compound & theory & interface spacing [angstrom] \\
\hline
Ti(0001) in contact with Si$_{3}$N$_{4}$(10−10) (β-silicon nitride type) & r²SCAN+rVV10 & 1.76 \\